Relaxed structures from a DFT study of interstitial F at the coincidence interface of Si-terminated NiSi2(111) with N-terminated TiN(111)

They can include metastable forms and reference structures, such as a clean host or a free molecule. Learned potentials proposed many of the starting structures, and made any amorphous part.

A slab (N48Ni36Si72Ti36), relaxed in r2SCAN with the first 45 atoms held:
192
Lattice="9.52 3.2978 0 -7.616 6.5957 0 0 0 37.05" pbc="T T F"
Ti 0.306 1.656 12.431
Ti 2.287 3.661 12.417
Ti -0.454 4.377 12.404
Ti -3.348 4.911 12.533
Ti 3.202 8.759 12.548
Ti -2.504 2.222 12.554
Ti 5.094 3.204 12.62
Ti 4.212 5.913 12.556
Ti 1.45 6.527 12.563
Ti -1.447 7.036 12.591
Ti -4.405 7.54 12.559
Ti 0.417 9.352 12.62
N 1.895 2.041 13.598
N -0.888 2.814 13.59
N 1.159 4.834 13.589
N 6.697 3.858 13.659
N -1.688 5.34 13.724
N 0.177 7.631 13.656
N -2.803 8.081 13.655
N 0.099 0.089 13.759
N -3.789 3.319 13.809
N 3.753 4.257 13.755
N -4.71 5.871 13.808
N 3.059 7.093 13.819
Si -4.98 4.329 14.694
Si 1.004 1.163 14.906
Si -1.187 4.036 14.895
Si 2.369 4.491 14.895
Si 6.536 4.207 15.338
Si 0.58 7.601 15.334
Si -3.011 7.752 15.336
Ni -3.132 3.182 15.876
Ni -4.908 6.486 15.88
Ni 2.627 6.594 15.879
Ni 0.74 3.223 16.095
Ni 8.427 3.162 16.114
Ni 4.562 3.312 16.117
Ni -1.251 6.493 16.138
Si -1.142 2.089 16.631
Si 2.664 2.154 16.641
Si 0.696 5.419 16.644
Si -3.08 5.336 16.718
Si 4.481 5.473 16.72
Si -1.163 8.72 16.693
Si 2.723 8.744 16.725
N 1.996 2.125 6.501
N -0.874 2.677 6.5
N -3.728 3.229 6.519
N 6.744 3.775 6.528
N 3.9 4.328 6.516
N 1.041 4.887 6.5
N -1.82 5.434 6.512
N -4.672 5.974 6.518
N 2.944 7.082 6.52
N 0.085 7.636 6.527
N -2.762 8.175 6.526
N 1.986 9.821 6.516
Ti -1.184 1.029 7.33
Ti 3.579 2.681 7.33
Ti 0.721 3.23 7.297
Ti -2.134 3.782 7.318
Ti -4.991 4.33 7.335
Ti 5.485 4.878 7.342
Ti 2.627 5.426 7.322
Ti -0.233 5.98 7.326
Ti -3.09 6.533 7.337
Ti -5.946 7.078 7.322
Ti 1.67 8.173 7.342
Ti -1.183 8.726 7.362
N 0.393 1.575 8.839
N 2.318 3.772 8.838
N -0.547 4.34 8.835
N 5.162 3.218 8.886
N -3.403 4.881 8.879
N -6.265 5.43 8.883
N 7.048 5.429 8.867
N 4.211 5.973 8.883
N 1.366 6.543 8.866
N -1.489 7.083 8.881
N -4.349 7.61 8.865
N 0.394 9.285 8.886
Ti 1.992 2.111 9.978
Ti -0.881 2.685 9.973
Ti 3.898 4.327 10.013
Ti 1.054 4.89 9.973
Ti -1.817 5.434 9.998
Ti -4.673 5.966 10.036
Ti -7.534 6.525 10.013
Ti 5.786 6.53 10.035
Ti 2.951 7.086 10.043
Ti 6.732 3.783 10.066
Ti 0.102 7.642 10.062
Ti -2.766 8.159 10.06
N 0.719 3.228 11.178
N -2.138 3.797 11.239
N 2.64 5.42 11.249
N -5.958 7.066 11.249
N 3.586 2.629 11.268
N -4.992 4.328 11.297
N 8.289 4.347 11.269
N 5.463 4.866 11.301
N -0.192 6.013 11.258
N -3.068 6.52 11.29
N 1.669 8.198 11.3
N -1.183 8.73 11.346
Si -3.104 3.21 18.185
Si -4.944 6.49 18.19
Si 2.652 6.56 18.191
Si 0.742 3.22 18.308
Si 8.409 3.23 18.323
Si 4.513 3.269 18.325
Si -1.186 6.475 18.339
Ni -1.201 2.141 19.038
Ni 2.65 2.074 19.041
Ni 0.774 5.446 19.039
Ni -1.17 8.727 19.023
Ni -3.089 5.379 19.086
Ni 4.526 5.463 19.086
Ni 2.683 8.724 19.097
Si 0.726 1.036 19.816
Si -1.151 4.327 19.802
Si 2.643 4.304 19.787
Si 6.437 4.334 19.806
Si -3.065 7.596 19.809
Si 0.747 7.632 19.802
Si -4.973 4.327 19.864
Si -1.171 2.134 21.376
Si 2.643 2.1 21.378
Si -3.081 5.408 21.396
Si 0.753 5.422 21.368
Si 4.557 5.443 21.392
Si -1.17 8.724 21.37
Si 2.646 8.723 21.406
Ni -1.149 4.339 22.127
Ni 2.659 4.299 22.1
Ni 6.46 4.329 22.131
Ni -3.064 7.607 22.134
Ni 0.719 7.619 22.122
Ni 0.717 1.032 22.157
Ni -4.975 4.333 22.191
Si -3.045 3.224 22.924
Si 0.735 3.229 22.921
Si 4.581 3.222 22.909
Si 8.343 3.221 22.946
Si 2.627 6.51 22.88
Si -4.996 6.548 22.951
Si -1.173 6.505 22.959
Si 2.671 4.31 24.446
Si -4.984 4.362 24.501
Si 6.55 4.363 24.549
Si -3.075 7.62 24.483
Si 0.704 7.582 24.466
Si 0.627 1.081 24.607
Si -1.155 4.268 24.551
Ni 2.618 6.499 25.146
Ni 8.333 3.111 25.223
Ni 4.606 3.224 25.183
Ni -3.093 3.267 25.182
Ni 0.797 3.284 25.189
Ni -4.993 6.568 25.242
Ni -1.202 6.509 25.26
Si 4.558 5.442 25.917
Si 2.659 2.18 25.984
Si 0.708 5.428 26.028
Si 2.643 8.693 25.98
Si -3.096 5.419 26.073
Si -1.166 8.696 26.099
Ni -1.086 2.071 26.465
Si -3.002 3.251 27.528
Si 4.56 3.309 27.517
Si 2.594 6.518 27.501
Si 0.683 3.228 27.585
Si 8.359 3.266 27.593
Si -5.08 6.64 27.627
Si -1.224 6.503 27.678
Ni 4.541 5.52 28.113
Ni 2.725 2.284 28.229
Ni 2.615 8.629 28.243
Ni -3.198 5.434 28.337
Ni 0.74 5.452 28.27
Ni -1.213 8.801 28.395
Ni 0.595 1.146 28.703
Si -1.349 2.207 28.859
Si 0.681 7.606 29.028
Si 2.649 4.45 29.104
Si -3.117 7.63 29.101
Si 6.12 4.318 29.332
Si 4.509 7.597 29.264
Si 2.307 1.534 30.367
Si -6.539 6.016 30.447
Si 4.348 5.437 30.535
Si -3.94 6.02 30.775

A slab (FN48Ni36Si72Ti36), relaxed in r2SCAN with the first 45 atoms held:
193
Lattice="9.52 3.2978 0 -7.616 6.5957 0 0 0 37.05" pbc="T T F"
Ti 0.306 1.656 12.431
Ti 2.287 3.661 12.417
Ti -0.454 4.377 12.404
Ti -3.348 4.911 12.533
Ti 3.202 8.759 12.548
Ti -2.504 2.222 12.554
Ti 5.094 3.204 12.62
Ti 4.212 5.913 12.556
Ti 1.45 6.527 12.563
Ti -1.447 7.036 12.591
Ti -4.405 7.54 12.559
Ti 0.417 9.352 12.62
N 1.895 2.041 13.598
N -0.888 2.814 13.59
N 1.159 4.834 13.589
N 6.697 3.858 13.659
N -1.688 5.34 13.724
N 0.177 7.631 13.656
N -2.803 8.081 13.655
N 0.099 0.089 13.759
N -3.789 3.319 13.809
N 3.753 4.257 13.755
N -4.71 5.871 13.808
N 3.059 7.093 13.819
Si -4.98 4.329 14.694
Si 1.004 1.163 14.906
Si -1.187 4.036 14.895
Si 2.369 4.491 14.895
Si 6.536 4.207 15.338
Si 0.58 7.601 15.334
Si -3.011 7.752 15.336
Ni -3.132 3.182 15.876
Ni -4.908 6.486 15.88
Ni 2.627 6.594 15.879
Ni 0.74 3.223 16.095
Ni 8.427 3.162 16.114
Ni 4.562 3.312 16.117
Ni -1.251 6.493 16.138
Si -1.142 2.089 16.631
Si 2.664 2.154 16.641
Si 0.696 5.419 16.644
Si -3.08 5.336 16.718
Si 4.481 5.473 16.72
Si -1.163 8.72 16.693
Si 2.723 8.744 16.725
N 6.827 3.762 4.465
N 7.179 3.812 5.501
N 2.011 2.088 6.52
N -0.895 2.58 6.54
N 3.969 4.337 6.529
N 1.045 4.856 6.464
N -1.819 5.411 6.474
N -4.694 5.995 6.513
N 5.782 6.471 6.546
N 2.911 7.106 6.534
F 1.987 9.814 6.522
N 0.094 7.691 6.581
N -2.681 8.2 6.55
Ti 3.626 2.692 7.343
Ti 0.735 3.214 7.312
Ti -2.148 3.775 7.333
Ti -5 4.336 7.344
Ti 2.619 5.404 7.316
Ti -0.232 5.942 7.305
Ti -3.069 6.517 7.323
Ti -5.82 7.112 7.46
Ti 1.65 8.057 7.507
Ti -1.193 1.114 7.6
Ti 5.391 4.958 7.568
Ti -1.2 8.604 7.607
N 0.368 1.556 8.791
N 2.31 3.766 8.802
N -0.543 4.346 8.793
N -3.392 4.877 8.836
N -6.264 5.427 8.848
N 7.059 5.408 8.822
N 4.221 5.967 8.835
N 1.376 6.535 8.805
N -1.489 7.082 8.83
N -4.36 7.603 8.806
N 0.399 9.295 8.848
N 5.171 3.216 8.858
Ti 1.966 2.119 10.001
Ti -0.879 2.694 10.006
Ti 3.893 4.301 10.05
Ti 1.055 4.902 9.98
Ti -1.813 5.445 10.001
Ti -3.695 3.216 10.051
Ti 6.725 3.764 10.136
Ti -4.662 5.943 10.063
Ti 2.992 7.071 10.064
Ti 0.114 7.654 10.117
Ti -2.802 8.16 10.082
Ti 1.984 9.798 10.05
N 0.72 3.237 11.18
N -2.13 3.815 11.247
N 2.641 5.417 11.249
N 3.571 2.619 11.278
N -4.979 4.32 11.301
N 8.291 4.346 11.278
N 5.46 4.865 11.31
N -0.191 6.01 11.26
N -3.067 6.515 11.291
N -5.956 7.06 11.251
N 1.686 8.183 11.313
N -1.193 8.72 11.356
Si -3.105 3.208 18.186
Si -4.941 6.486 18.19
Si 2.651 6.562 18.19
Si 0.741 3.217 18.309
Si 8.412 3.23 18.323
Si 4.516 3.269 18.324
Si -1.185 6.473 18.339
Ni -1.204 2.139 19.042
Ni 2.653 2.07 19.033
Ni 0.774 5.445 19.035
Ni -1.165 8.727 19.019
Ni -3.085 5.376 19.091
Ni 4.521 5.464 19.086
Ni 2.686 8.726 19.102
Si 0.728 1.039 19.813
Si -1.147 4.325 19.808
Si 2.641 4.298 19.787
Si 6.431 4.334 19.806
Si -3.061 7.598 19.806
Si 0.749 7.631 19.799
Si -4.972 4.326 19.869
Si -1.179 2.134 21.38
Si 2.649 2.095 21.368
Si -3.076 5.407 21.401
Si 0.753 5.418 21.363
Si 4.545 5.444 21.392
Si -1.167 8.729 21.364
Si 2.649 8.727 21.409
Ni -1.14 4.333 22.14
Ni 2.651 4.285 22.103
Ni 6.44 4.332 22.136
Ni -3.051 7.613 22.13
Ni 0.72 7.617 22.121
Ni 0.72 1.044 22.153
Ni -4.974 4.335 22.201
Si -3.042 3.226 22.934
Si 4.57 3.22 22.926
Si 8.338 3.231 22.913
Si 2.627 6.497 22.866
Si -4.988 6.559 22.936
Si 0.735 3.226 22.963
Si -1.169 6.501 22.959
Si 2.663 4.291 24.45
Si -4.974 4.354 24.5
Si 6.521 4.365 24.543
Si -3.06 7.629 24.474
Si 0.706 7.583 24.455
Si 0.643 1.09 24.588
Si -1.144 4.268 24.559
Ni 2.616 6.478 25.127
Ni 8.324 3.135 25.176
Ni 4.579 3.218 25.218
Ni -3.078 3.266 25.204
Ni -4.968 6.592 25.217
Ni 0.799 3.281 25.266
Ni -1.192 6.508 25.27
Si 4.545 5.437 25.924
Si 2.651 8.69 25.862
Si 2.662 2.166 26.079
Si -3.111 5.438 26.066
Si 0.72 5.445 26.064
Si -1.178 8.717 26.059
Ni -1.125 2.058 26.562
Si -3.034 3.225 27.517
Si 8.344 3.176 27.514
Si 2.574 6.466 27.497
Si 0.666 3.209 27.621
Si 4.513 3.264 27.58
Si -5.041 6.611 27.604
Si -1.22 6.584 27.641
Ni 2.663 8.591 28.046
Ni 4.525 5.502 28.124
Ni 2.67 2.224 28.408
Ni -3.136 5.443 28.354
Ni 0.67 5.446 28.376
Ni -1.205 8.792 28.373
Ni 0.502 1.068 28.581
Si -1.349 2.139 29.007
Si -3.099 7.642 29.102
Si 0.772 7.728 29.136
Si -1.239 4.497 29.177
Si 2.652 4.457 29.16
Si 4.498 7.639 29.238
Si 6.109 4.313 29.373
Si 2.582 9.072 30.27
Si 1.626 1.555 30.455
Si 4.348 5.488 30.543

A slab (N48Ni36Si72Ti36), relaxed in r2SCAN with the first 45 atoms held:
192
Lattice="9.52 3.2978 0 -7.616 6.5957 0 0 0 37.05" pbc="T T F"
Ti 0.306 1.656 12.431
Ti 2.287 3.661 12.417
Ti -0.454 4.377 12.404
Ti -3.348 4.911 12.533
Ti 3.202 8.759 12.548
Ti -2.504 2.222 12.554
Ti 5.094 3.204 12.62
Ti 4.212 5.913 12.556
Ti 1.45 6.527 12.563
Ti -1.447 7.036 12.591
Ti -4.405 7.54 12.559
Ti 0.417 9.352 12.62
N 1.895 2.041 13.598
N -0.888 2.814 13.59
N 1.159 4.834 13.589
N 6.697 3.858 13.659
N -1.688 5.34 13.724
N 0.177 7.631 13.656
N -2.803 8.081 13.655
N 0.099 0.089 13.759
N -3.789 3.319 13.809
N 3.753 4.257 13.755
N -4.71 5.871 13.808
N 3.059 7.093 13.819
Si -4.98 4.329 14.694
Si 1.004 1.163 14.906
Si -1.187 4.036 14.895
Si 2.369 4.491 14.895
Si 6.536 4.207 15.338
Si 0.58 7.601 15.334
Si -3.011 7.752 15.336
Ni -3.132 3.182 15.876
Ni -4.908 6.486 15.88
Ni 2.627 6.594 15.879
Ni 0.74 3.223 16.095
Ni 8.427 3.162 16.114
Ni 4.562 3.312 16.117
Ni -1.251 6.493 16.138
Si -1.142 2.089 16.631
Si 2.664 2.154 16.641
Si 0.696 5.419 16.644
Si -3.08 5.336 16.718
Si 4.481 5.473 16.72
Si -1.163 8.72 16.693
Si 2.723 8.744 16.725
N 8.002 3.472 4.414
N 8.083 3.624 5.5
N 1.993 2.066 6.521
N -0.891 2.584 6.542
N 3.953 4.339 6.516
N 1.04 4.863 6.464
N -1.823 5.412 6.473
N -4.714 6.005 6.517
N 5.776 6.472 6.534
N 2.888 7.132 6.533
N -2.69 8.201 6.54
N 0.101 7.703 6.59
Ti 3.608 2.689 7.322
Ti 0.731 3.203 7.301
Ti -2.15 3.764 7.321
Ti -5.014 4.345 7.322
Ti 2.613 5.417 7.302
Ti -0.235 5.953 7.299
Ti -3.078 6.519 7.311
Ti 5.394 4.947 7.533
Ti -5.832 7.104 7.523
Ti -1.186 1.086 7.588
Ti 1.65 8.079 7.558
Ti -1.2 8.627 7.577
N 0.371 1.554 8.793
N 2.308 3.771 8.8
N -0.544 4.351 8.795
N -3.393 4.875 8.838
N 7.068 5.398 8.816
N 4.227 5.965 8.834
N 1.374 6.548 8.817
N -1.493 7.092 8.83
N -4.365 7.607 8.818
N 5.161 3.215 8.857
N -6.26 5.424 8.855
N 0.399 9.294 8.857
Ti 1.961 2.119 9.998
Ti -0.873 2.697 10.002
Ti -3.702 3.219 10.046
Ti 3.894 4.303 10.044
Ti 1.057 4.902 9.972
Ti -1.816 5.445 9.997
Ti 6.731 3.767 10.113
Ti -4.671 5.941 10.055
Ti 2.99 7.08 10.057
Ti 0.11 7.659 10.108
Ti -2.802 8.159 10.075
Ti 1.98 9.809 10.068
N 0.722 3.244 11.181
N -2.13 3.811 11.241
N 2.641 5.419 11.246
N 3.573 2.623 11.273
N -4.976 4.317 11.303
N 8.288 4.348 11.277
N 5.462 4.866 11.304
N -0.193 6.012 11.257
N -3.068 6.516 11.288
N -5.954 7.062 11.253
N 1.682 8.184 11.312
N -1.2 8.721 11.355
Si -3.105 3.209 18.186
Si -4.941 6.487 18.189
Si 2.65 6.562 18.19
Si 0.741 3.218 18.309
Si 8.412 3.23 18.323
Si 4.516 3.27 18.324
Si -1.186 6.474 18.339
Ni -1.204 2.139 19.042
Ni 2.653 2.071 19.033
Ni 0.774 5.445 19.035
Ni -1.165 8.728 19.019
Ni -3.086 5.377 19.091
Ni 4.521 5.464 19.086
Ni 2.685 8.727 19.102
Si 0.727 1.039 19.813
Si -1.147 4.325 19.809
Si 2.64 4.299 19.787
Si 6.431 4.334 19.806
Si -3.061 7.598 19.806
Si 0.749 7.632 19.799
Si -4.972 4.327 19.869
Si -1.18 2.134 21.38
Si 2.648 2.096 21.368
Si -3.077 5.408 21.401
Si 0.752 5.418 21.363
Si 4.544 5.445 21.392
Si -1.167 8.73 21.363
Si 2.648 8.728 21.408
Ni -1.141 4.333 22.14
Ni 2.65 4.285 22.103
Ni 6.439 4.333 22.136
Ni -3.051 7.614 22.129
Ni 0.719 7.618 22.121
Ni 0.719 1.044 22.153
Ni -4.975 4.336 22.201
Si -3.043 3.227 22.934
Si 4.569 3.22 22.926
Si 8.337 3.232 22.913
Si 2.626 6.497 22.866
Si -4.989 6.56 22.936
Si 0.734 3.226 22.963
Si -1.17 6.501 22.958
Si 2.662 4.292 24.45
Si -4.975 4.355 24.5
Si 6.52 4.366 24.543
Si -3.061 7.63 24.474
Si 0.705 7.584 24.455
Si 0.642 1.09 24.588
Si -1.146 4.268 24.559
Ni 2.615 6.478 25.127
Ni 8.323 3.136 25.176
Ni 4.578 3.219 25.218
Ni -3.08 3.266 25.204
Ni -4.97 6.593 25.217
Ni 0.798 3.282 25.266
Ni -1.193 6.508 25.27
Si 4.544 5.437 25.924
Si 2.65 8.69 25.862
Si 2.661 2.166 26.08
Si -3.112 5.439 26.066
Si 0.719 5.446 26.064
Si -1.18 8.717 26.059
Ni -1.127 2.058 26.561
Si -3.035 3.225 27.517
Si 8.343 3.176 27.514
Si 2.573 6.466 27.497
Si 0.664 3.21 27.621
Si 4.512 3.264 27.58
Si -5.042 6.612 27.604
Si -1.222 6.584 27.641
Ni 2.662 8.591 28.046
Ni 4.524 5.502 28.125
Ni 2.669 2.225 28.408
Ni -3.137 5.444 28.355
Ni 0.668 5.447 28.376
Ni -1.206 8.792 28.374
Ni 0.501 1.068 28.581
Si -1.351 2.14 29.007
Si -3.1 7.643 29.103
Si 0.77 7.729 29.136
Si -1.24 4.498 29.178
Si 2.651 4.458 29.16
Si 4.497 7.639 29.238
Si 6.107 4.313 29.374
Si 2.581 9.072 30.27
Si 1.624 1.555 30.455
Si 4.347 5.489 30.543

A slab (FN48Ni36Si72Ti36), relaxed in r2SCAN with the first 45 atoms held:
193
Lattice="9.52 3.2978 0 -7.616 6.5957 0 0 0 37.05" pbc="T T F"
Ti 0.306 1.656 12.431
Ti 2.287 3.661 12.417
Ti -0.454 4.377 12.404
Ti -3.348 4.911 12.533
Ti 3.202 8.759 12.548
Ti -2.504 2.222 12.554
Ti 5.094 3.204 12.62
Ti 4.212 5.913 12.556
Ti 1.45 6.527 12.563
Ti -1.447 7.036 12.591
Ti -4.405 7.54 12.559
Ti 0.417 9.352 12.62
N 1.895 2.041 13.598
N -0.888 2.814 13.59
N 1.159 4.834 13.589
N 6.697 3.858 13.659
N -1.688 5.34 13.724
N 0.177 7.631 13.656
N -2.803 8.081 13.655
N 0.099 0.089 13.759
N -3.789 3.319 13.809
N 3.753 4.257 13.755
N -4.71 5.871 13.808
N 3.059 7.093 13.819
Si -4.98 4.329 14.694
Si 1.004 1.163 14.906
Si -1.187 4.036 14.895
Si 2.369 4.491 14.895
Si 6.536 4.207 15.338
Si 0.58 7.601 15.334
Si -3.011 7.752 15.336
Ni -3.132 3.182 15.876
Ni -4.908 6.486 15.88
Ni 2.627 6.594 15.879
Ni 0.74 3.223 16.095
Ni 8.427 3.162 16.114
Ni 4.562 3.312 16.117
Ni -1.251 6.493 16.138
Si -1.142 2.089 16.631
Si 2.664 2.154 16.641
Si 0.696 5.419 16.644
Si -3.08 5.336 16.718
Si 4.481 5.473 16.72
Si -1.163 8.72 16.693
Si 2.723 8.744 16.725
F 3.614 2.679 3.786
Ti 3.586 2.682 5.551
N 1.966 2.12 6.334
N 3.897 4.35 6.361
N -2.76 8.17 6.382
N -0.861 2.685 6.526
N 6.745 3.778 6.529
N 1.03 4.893 6.501
N -1.841 5.451 6.539
N -4.678 5.968 6.522
N -7.521 6.532 6.541
N 5.781 6.508 6.545
N 2.936 7.064 6.548
N 0.064 7.651 6.552
Ti 0.779 3.22 7.263
Ti -2.141 3.784 7.335
Ti 5.434 4.828 7.311
Ti 2.644 5.363 7.29
Ti -0.249 5.991 7.345
Ti -3.118 6.6 7.31
Ti -5.908 7.134 7.283
Ti -1.255 8.741 7.331
Ti -1.178 1.034 7.352
Ti 4.521 7.617 7.358
Ti 1.664 8.175 7.361
N 0.417 1.586 8.816
N -0.558 4.352 8.845
N 5.207 3.233 8.934
N 2.279 3.805 8.88
N -3.411 4.868 8.892
N 7.057 5.43 8.878
N 4.204 5.949 8.862
N 1.35 6.551 8.878
N -1.512 7.099 8.86
N -4.36 7.56 8.912
N 3.251 8.715 8.897
N 0.402 9.292 8.895
Ti 2.013 2.12 9.909
Ti 3.89 4.298 9.945
Ti -0.878 2.698 9.975
Ti 1.039 4.904 9.968
Ti -1.835 5.433 10.001
Ti -4.683 5.947 10.041
Ti -7.524 6.521 10.016
Ti 5.788 6.517 10.038
Ti 2.94 7.074 10.049
Ti -2.786 8.173 9.996
Ti 6.746 3.787 10.072
Ti 0.097 7.657 10.068
N 0.725 3.225 11.177
N -2.139 3.798 11.239
N 2.64 5.413 11.246
N -5.955 7.073 11.249
N 3.582 2.633 11.253
N 8.298 4.35 11.273
N 5.455 4.862 11.302
N -0.2 6.017 11.262
N -3.07 6.527 11.29
N 4.524 7.615 11.302
N 1.668 8.199 11.302
N -1.189 8.729 11.348
Si -3.103 3.209 18.186
Si -4.939 6.486 18.189
Si 2.652 6.561 18.19
Si 0.742 3.217 18.309
Si 8.413 3.229 18.323
Si 4.517 3.269 18.324
Si -1.184 6.473 18.339
Ni -1.202 2.138 19.041
Ni 2.655 2.07 19.034
Ni 0.776 5.445 19.035
Ni -1.164 8.727 19.018
Ni -3.083 5.376 19.092
Ni 4.523 5.464 19.086
Ni 2.687 8.725 19.1
Si 0.73 1.038 19.814
Si -1.145 4.324 19.809
Si 2.642 4.298 19.787
Si 6.433 4.334 19.805
Si -3.059 7.597 19.806
Si 0.751 7.631 19.799
Si -4.97 4.326 19.869
Si -1.176 2.133 21.38
Si 2.651 2.095 21.368
Si -3.073 5.406 21.401
Si 0.755 5.418 21.363
Si 4.548 5.444 21.392
Si -1.164 8.729 21.363
Si 2.651 8.727 21.408
Ni -1.138 4.332 22.14
Ni 2.653 4.284 22.102
Ni 6.442 4.332 22.134
Ni -3.048 7.612 22.129
Ni 0.722 7.617 22.12
Ni 0.722 1.043 22.153
Ni -4.972 4.335 22.2
Si -3.039 3.225 22.934
Si 4.573 3.219 22.925
Si 8.341 3.231 22.913
Si 2.629 6.496 22.866
Si -4.986 6.559 22.935
Si 0.738 3.225 22.963
Si -1.166 6.5 22.958
Si 2.667 4.29 24.45
Si -4.97 4.352 24.5
Si 6.524 4.363 24.541
Si -3.056 7.627 24.473
Si 0.71 7.582 24.455
Si 0.648 1.088 24.587
Si -1.141 4.266 24.559
Ni 2.62 6.476 25.127
Ni 8.328 3.135 25.176
Ni 4.583 3.217 25.217
Ni -3.075 3.264 25.204
Ni -4.965 6.59 25.216
Ni 0.802 3.279 25.266
Ni -1.188 6.506 25.27
Si 4.549 5.435 25.925
Si 2.655 8.688 25.863
Si 2.666 2.164 26.079
Si -3.107 5.436 26.065
Si 0.724 5.444 26.064
Si -1.174 8.715 26.059
Ni -1.121 2.056 26.565
Si -3.029 3.223 27.517
Si 8.348 3.174 27.514
Si 2.578 6.464 27.497
Si 0.67 3.207 27.621
Si 4.517 3.262 27.58
Si -5.037 6.609 27.603
Si -1.216 6.582 27.641
Ni 2.667 8.589 28.047
Ni 4.53 5.5 28.125
Ni 2.674 2.222 28.407
Ni -3.132 5.441 28.354
Ni 0.674 5.444 28.377
Ni -1.201 8.79 28.373
Ni 0.507 1.065 28.583
Si -1.345 2.137 29.01
Si -3.095 7.64 29.102
Si 0.775 7.726 29.137
Si -1.235 4.495 29.177
Si 2.657 4.455 29.16
Si 4.503 7.637 29.238
Si 6.112 4.31 29.375
Si 2.586 9.07 30.271
Si 1.631 1.554 30.455
Si 4.352 5.488 30.544
